Computed values

r²SCAN predicts that the rhombohedral Li2Sr2Mg15(02-21) surface [R-3m] has a surface energy of 0.75 J/m2. r²SCAN predicts that the monoclinic Sr4Nb25O40(100) surface [P2/m] has a surface energy of 1.01 J/m2. r²SCAN predicts that the (31-2) surface of Y4ZrN5 [C2/m] has a surface energy of 1.21 J/m2. r²SCAN predicts that the monoclinic Sc5S7(101) surface [C2/m] has a surface energy of 0.64 J/m2. r²SCAN gives the orthorhombic CdZn2O3(010) surface [Cmc21] a surface energy of 1.03 J/m2. r2SCAN+rVV10 predicts that the monoclinic C8N2F4(11-1) surface [C2] has a surface energy of 0.13 J/m2. r²SCAN gives the tetragonal Cu3SiTe4(001) surface [I-42m] a surface energy of 0.37 J/m2. r²SCAN predicts that the orthorhombic Nb2C(100) surface [Pnma] has a surface energy of 3.30 J/m2. r²SCAN predicts that the (010) surface of Rb2PdP2 [Cmcm] has a surface energy of 0.26 J/m2. r²SCAN predicts that the monoclinic HfZrC(101) surface [C2/m] has a surface energy of 1.88 J/m2. r2SCAN+rVV10 gives the (230) surface of Zn3WN4 [Pmn21] a surface energy of 1.30 J/m2. r²SCAN gives the (110) surface of Hg4In3 [P-1] a surface energy of 0.33 J/m2. r2SCAN+rVV10 gives the orthorhombic Er2FeGe4(011) surface [Amm2] a surface energy of 1.48 J/m2. r²SCAN predicts that the cubic LiAu3(221) surface [Pm-3m] has a surface energy of 0.98 J/m2. r²SCAN predicts that the tetragonal Ca5Sn3O(001) surface [I4/mcm] has a surface energy of 0.76 J/m2. r²SCAN gives the trigonal SrMg2Bi2(10-12) surface [P-3m1] a surface energy of 0.56 J/m2. r²SCAN predicts that the monoclinic ZrSi2O6(110) surface [C2/c] has a surface energy of 1.46 J/m2. r²SCAN gives the cubic MgRhP(100) surface [P213] (remark: perhaps lowered by a distortion) a surface energy of 0.85 J/m2. r2SCAN+rVV10 predicts that the (001) surface of Na2PdS2 [Cmc21] has a surface energy of 0.41 J/m2. r²SCAN gives the cubic Sc3SnC(100) surface [Pm-3m] a surface energy of 1.37 J/m2. r2SCAN+rVV10 gives the tetragonal Hg8Bi(210) surface [I4/mmm] (remark: perhaps lowered by a distortion) a surface energy of 0.39 J/m2. r²SCAN gives the orthorhombic Ca3Ni4Si4(103) surface [Immm] (non-spin-polarized) a surface energy of 1.19 J/m2. r2SCAN+rVV10 predicts that the Cs2AgBiBr6 double perovskite(110) surface has a surface energy of 0.26 J/m2. r2SCAN+rVV10 gives the (01-15) surface of Sr3Nb2O8 [R-3m] a surface energy of 0.86 J/m2.